DFT results

Formula & Symmetry & System & Functional & Remark & Result \\
\hline
trigonal Sn$_3$S$_2$Se$_4$ & P$\bar{3}$m1 & ordering with P$\bar{3}$m1 symmetry, 17% of pairs unlike & SCAN & doubtful: it includes the strain energy of another functional's geometry & formation energy per atom -0.4 eV/atom \\
orthorhombic AuSbS$_2$ & Pnma & under 3 GPa & HSE06 & - & cell parameter a 6.182 Å; lattice parameter b 3.777 Å; lattice parameter c 15.16 Å; density 7.183 g/cm^3; average distance from each atom to its closest neighbor 2.426 Å; average nearest-neighbor distance at the 4-coordinate Au site 2.495 Å \\
VRuPdSi3 & Pmm2 & on the lattice of VRuCoSi3 & OFR2 & - & average DOS within approximately ±0.2 eV of the Fermi level 0.433 states/eV per atom \\
tetragonal CuCaAsF & P4/nmm & +0.5% uniaxial deformation along [100] & r²SCAN+D3(BJ) & - & V/N 16 Å3/atom \\